DFT results

[hybrid DFT (HSE06)] HfZrO4 (HZO) (Pc), defect pair of a W atom occupying a Hf lattice site and a Si atom occupying a Hf lattice site, an ordered alloy, in its lowest form at each charge (remark: the supercell may bias an open shell's anisotropy; it may have changed its form; not checked against measurements): change in defect formation energy at -2% biaxial strain in the (001) plane for charge state 0 = -179 meV, change in defect formation energy at +2% biaxial strain in the (001) plane for charge state 0 = -301 meV